| crystal | case | functional | remark | result |
|---|---|---|---|---|
| V_O defect in the interface region of a-La2O3 on a-SiO2 | 0.5 Å into the amorphous La2O3 from interface 1 | TASK | one site in one model; the defect moves or rebonds away from this site; a lower state of another sort isn't counted; a lower structure may be missing; the same calculation in HSE06 missed its lab check | (+2/+1) charge transition level above the VBM of amorphous La2O3 0.83 eV |
| V_O defect in the interface region of a-La2O3 on a-HfO2 | 0.5 Å into the amorphous HfO2 from interface 1, at a site bonded to 2 Hf + 2 La | r2SCAN | one site in one model; the glass itself may hold the carrier; the same calculation in HSE06 missed its lab check | (+1/0) charge transition level above the VBM of amorphous La2O3 3.00 eV; (0/-1) charge transition level above the VBM of amorphous La2O3 3.50 eV |